## AsNiO4Rb (space group R-3, #148)
DFT-HSE06 results
E_form: -1.60 eV atom⁻¹

## BiSc2Se (space group R-3m, #166)
DFT-PBEsol results
incompressibility: 76 GPa

## Y7Cu2Te2 (space group Imm2)
DFT-r2SCAN results
crystallographic density D_x: 5.56 g cm⁻³
energy above the convex hull of competing phases: -5 meV atom⁻¹
E_coh: 4.42 eV atom⁻¹
density of states at the Fermi level: 0.64 per eV per atom

## NiS4Y5(0 0 1) surface (space group I4/m, #87)
DFT-r2SCAN results
remark: on (001), N next to Ni and Y, H to Ni
ΔE‡_diss(NH3*, r²SCAN): 0.60 eV
r2SCAN transition-state energy for NH3 dissociation: -0.352 eV